DFT results

Task: estimate the MACE-MPA-0 (machine-learned potential) result for Al8As3Sb5 (#160) (R3m ordering, 25% unlike pairs).
Answer: formation energy from the elements -0.25 eV atom⁻¹

Task: estimate the PBEsol result for MnZnCr3AlSe8 (R3m).
Answer: formation energy from the elements -0.56 eV atom⁻¹

Q: What does HSE06 give for GeSi2C2Sn (#119)?
A: The formation energy from the elements is 0.48 eV atom⁻¹.

Q: What does PBEsol give for Ba4N2HCl (#166) (remark: doubtful: two programs disagree under PBEsol)?
A: The formation energy from the elements is -1.03 eV atom⁻¹.

Task: estimate the PBEsol result for Al2PtCo (#146).
Answer: formation energy from the elements -0.73 eV atom⁻¹

Task: estimate the rSCAN result for Nb3Ti3Ge2Si (#189).
Answer: formation energy from the elements -0.67 eV atom⁻¹

Task: estimate the HSE06 result for Al3GaIn3P7 (#160).
Answer: formation energy from the elements -0.49 eV atom⁻¹

Task: estimate the SevenNet-l3i5 (machine-learned potential) result for Mn2CoSi (I4/mmm).
Answer: formation energy from the elements -0.39 eV atom⁻¹

Task: estimate the SevenNet-l3i5 (machine-learned potential) result for Mo2Ta3V2C7 (#160).
Answer: formation energy from the elements -0.37 eV atom⁻¹

Q: What does LDA give for GaTiH6 (#166) (remark: doubtful: it includes the strain energy of another functional's geometry)?
A: The formation energy from the elements is 0.06 eV atom⁻¹.

Q: What does HSE06 give for Al3Rh3Si (#166)?
A: The formation energy from the elements is -0.99 eV atom⁻¹.

Task: estimate the MACE-MPA-0 (machine-learned potential) result for V6PdGa (Pm-3).
Answer: formation energy from the elements -0.17 eV atom⁻¹

Q: What does r2SCAN+rVV10 give for MnTi4 (#87)?
A: The formation energy from the elements is -0.07 eV atom⁻¹.

Task: estimate the r2SCAN result for YLaBa8S10 (#75).
Answer: formation energy from the elements -2.38 eV atom⁻¹

Q: What does AM05 give for VTaCN (#166) (remark: doubtful: it includes the strain energy of another functional's geometry)?
A: The formation energy from the elements is -0.92 eV atom⁻¹.

Task: estimate the mBEEF result for TaW2Se6 (#8) (remark: doubtful: it includes the strain energy of another functional's geometry).
Answer: formation energy from the elements -0.54 eV atom⁻¹

Task: estimate the SevenNet-l3i5+D3(BJ) (machine-learned potential) result for Zn2Cd3Se4Te (#44).
Answer: formation energy from the elements -0.54 eV atom⁻¹

Task: estimate the r2SCAN result for FeTi2N (#166).
Answer: formation energy from the elements -0.96 eV atom⁻¹

Q: What does r2SCAN give for Al3CoTa4 (#8)?
A: The formation energy from the elements is -0.15 eV atom⁻¹.

Task: estimate the HSE06 result for AgSeO2F (#11).
Answer: formation energy from the elements -0.86 eV atom⁻¹

Q: What does SCAN give for Nb3SrBa2O9 (#65) (remark: doubtful: it includes the strain energy of another functional's geometry)?
A: The formation energy from the elements is -3.07 eV atom⁻¹.

Q: What does r2SCAN give for Au3PSe4 (#31)?
A: The formation energy from the elements is 0.02 eV atom⁻¹.

Q: What does PET-OMat-S (machine-learned potential) give for In4Al3N4P3 (#44) (remark: doubtful: it includes the strain energy of another functional's geometry)?
A: The formation energy from the elements is -0.25 eV atom⁻¹.

Q: What does BLYP give for Pd2AsTe (#187)?
A: The formation energy from the elements is -0.22 eV atom⁻¹.

Task: estimate the PBEsol result for ZnMgSrSb2 (#36).
Answer: formation energy from the elements -0.59 eV atom⁻¹

Task: estimate the HSE06 result for NbB12 (#225) (remark: doubtful: it includes the strain energy of another functional's geometry).
Answer: formation energy from the elements -0.02 eV atom⁻¹

Q: What does MACE-MPA-0+D3(BJ) (machine-learned potential) give for InAl3S4 (P63mc)?
A: The formation energy from the elements is -0.80 eV atom⁻¹.

Task: estimate the PBEsol result for NiCuCl6 (R-3).
Answer: formation energy from the elements -0.40 eV atom⁻¹

Q: What does r2SCAN give for Al8NiTa2Ti (#69) (Fmmm ordering, 100% unlike pairs)?
A: The formation energy from the elements is -0.31 eV atom⁻¹.

Q: What does PBEsol give for Hf3Cd2O8 (#12)?
A: The formation energy from the elements is -2.79 eV atom⁻¹.

Task: estimate the PBEsol result for AlCu3CdMg (#186).
Answer: formation energy from the elements -0.19 eV atom⁻¹

Task: estimate the SevenNet-0 (machine-learned potential) result for Fe2SrSe4 (#87).
Answer: formation energy from the elements -0.69 eV atom⁻¹